{"formula": "CrMo₃O₁₂", "sg": "#6", "xc": "LDA+U", "electron effective mass m* [m_e]": 1.26}
{"formula": "α-quartz silica", "case": "(0001) biaxial strain, ε = -0.5%", "xc": "PBE", "electron effective mass m* [m_e]": 0.50, "measured": "SiO2 (amorphous): electron mass = 0.5 m_e (film, tunnelling effective mass, thermally grown thin oxide, Fowler-Nordheim tunnelling)"}
{"formula": "Cd₂WMoO₈", "sg": "#3", "xc": "PBE", "remark": "doubtful: the k-points may have missed a band edge, or a crossing of bands", "electron effective mass m* [m_e]": 1.65}
{"formula": "Al₇Te₁₀", "sg": "#155", "case": "(101̄0) biaxial strain, ε = +1%", "xc": "PBE+D3(BJ)", "remark": "doubtful: the k-points may have missed a band edge, or a crossing of bands", "electron effective mass m* [m_e]": 0.70}
{"formula": "Na3LiZn2S4", "sg": "Imm2", "xc": "LAK", "electron effective mass m* [m_e]": 0.28}
{"formula": "Ga₆AlAs₇", "sg": "#160", "case": "uniaxial strain ∥ [11̄00]: +3%", "xc": "PBEsol", "electron effective mass m* [m_e]": 0.03}
{"formula": "Ga₂AlPAs₂", "sg": "#156", "case": "(112̄0) biaxial strain, ε = -1.5%", "xc": "r²SCAN", "electron effective mass m* [m_e]": 0.36}
{"formula": "cubic perovskite barium titanate", "xc": "PBE+U", "electron effective mass m* [m_e]": 0.67, "measured": "BaTiO3 (phase not stated): electron mass = 10 m_e (smallest effective mass, slightly oxygen-deficient)"}
{"formula": "RbMg₄ScAs₄", "sg": "#10", "case": "(001) biaxial strain, ε = +2%", "xc": "PBEsol", "remark": "doubtful", "electron effective mass m* [m_e]": 0.42}
{"formula": "Mo₃WS₈", "sg": "#44", "case": "(010) biaxial strain, ε = +1%", "xc": "LDA", "remark": "doubtful", "electron effective mass m* [m_e]": 0.58}
{"formula": "hafnium oxide", "sg": "#29", "case": "uniaxial strain ∥ [100]: -1%", "xc": "PBEsol", "electron effective mass m* [m_e]": 2.22}
{"formula": "ScInAlN₃", "sg": "#156", "xc": "LDA", "electron effective mass m* [m_e]": 0.52}
{"formula": "Cu3In2AlO6", "sg": "C2/m", "xc": "PBE", "electron effective mass m* [m_e]": 0.54}
{"formula": "Mo2S3Se", "case": "sheet", "xc": "LDA", "electron effective mass m* [m_e]": 0.51}
{"formula": "Be₂InN₂Cl", "sg": "#187", "case": "in the Be₂YN₂Cl lattice", "xc": "mBJ", "electron effective mass m* [m_e]": 0.35}
{"formula": "FeOCl-type titanium nitride bromide", "case": "(001) biaxial strain, ε = +0.75%", "xc": "LDA+U", "remark": "doubtful", "electron effective mass m* [m_e]": 0.41}
{"formula": "K₂CuSb", "sg": "#63", "case": "(001) biaxial strain, ε = -2%", "xc": "r²SCAN", "electron effective mass m* [m_e]": 0.45}
{"formula": "baddeleyite-type TaNO", "case": "uniaxial strain ∥ [001]: -3.6%", "xc": "PBE", "electron effective mass m* [m_e]": 0.88}
{"formula": "WMoSe₂Te₂", "sg": "#156", "case": "uniaxial strain ∥ [112̄0]: +1.5%", "xc": "RPBE", "remark": "doubtful", "electron effective mass m* [m_e]": 0.58}
{"formula": "YScIn₂N₄", "sg": "#10", "xc": "revPBE", "electron effective mass m* [m_e]": 0.37}
{"formula": "litharge (lead(II) oxide)", "xc": "LDA", "electron effective mass m* [m_e]": 0.29}
{"formula": "tetragonal perovskite lead titanate", "case": "P = 16 GPa", "xc": "LDA", "remark": "doubtful", "electron effective mass m* [m_e]": 0.62}
{"formula": "Sc₃In₂AlN₆", "sg": "#156", "xc": "PBEsol", "electron effective mass m* [m_e]": 0.37}
{"formula": "HfSnS3Se", "sg": "P3m1", "case": "+2.4% uniaxial strain along [1-100], other dimensions held", "xc": "PBE", "electron effective mass m* [m_e]": 0.48}
{"formula": "SrMgSeTe", "sg": "#160", "xc": "LDA (VWN)", "electron effective mass m* [m_e]": 0.15}
{"formula": "SnGe₂Si₃N₈", "sg": "#6", "xc": "LDA", "electron effective mass m* [m_e]": 0.39}
{"formula": "tungsten triselenide", "sg": "#130", "case": "(001) biaxial strain, ε = -1.5%", "xc": "r2SCAN+D3(BJ)", "electron effective mass m* [m_e]": 0.32}
{"formula": "Ba2ZrSnO6", "sg": "P4/mmm", "xc": "MS2", "electron effective mass m* [m_e]": 0.32}
{"formula": "GaNO4", "sg": "I-4", "xc": "LDA", "electron effective mass m* [m_e]": 0.56}
{"formula": "magnesium metasilicate", "sg": "#8", "xc": "TASK", "electron effective mass m* [m_e]": 0.52}
{"formula": "Ga₃AlB₂N₆", "sg": "#8", "xc": "r2SCAN+D3(BJ)", "electron effective mass m* [m_e]": 0.37}
{"formula": "InAlO3", "sg": "R3m", "xc": "PBE+D3(BJ)", "electron effective mass m* [m_e]": 0.26}